HSE06 run on SiWO5 in No. 38 (remark: doubtful: it includes the strain energy of another functional's geometry) finished: formation energy = -2.04 eV per atom
PET-OMat-S (machine-learned potential) run on WV2N in C2/m finished: formation energy = -0.56 eV per atom
WC run on AgAl3As2Se2 in P-4m2 finished: formation energy = -0.50 eV per atom
r2SCAN run on LiSc2TaO6 in P21/c finished: formation energy = -3.34 eV per atom
vdW-DF run on SnGeSi6 in No. 146 (remark: doubtful: it includes the strain energy of another functional's geometry) finished: formation energy = 0.29 eV per atom
HSE06 run on AgAs3O6 in P2/m finished: formation energy = -0.43 eV per atom
RPA@r2SCAN run on β-cristobalite aluminum phosphate finished: formation energy = -2.83 eV per atom [experimental value: AlPO4 (phase not stated): formation enthalpy = -1733.8 kJ/mol (single crystal, 298 K)]
PBEsol run on Al7P4Sb3 in No. 160 finished: formation energy = -0.30 eV per atom
PBEsol run on Mg2BeSTe2 in Imm2 finished: formation energy = -0.75 eV per atom
rVV10 run on diphosphorus trisulfide (P2S3) in No. 14 finished: formation energy = -0.26 eV per atom [experimental value: P2S3 (phase not stated): formation enthalpy = -19.2 kcal/mol (298 K)]
r2SCAN run on SrPdCd in No. 187 finished: formation energy = -0.53 eV per atom
HSE06 run on MoGeSi in No. 15 (remark: doubtful: it includes the strain energy of another functional's geometry) finished: formation energy = -0.23 eV per atom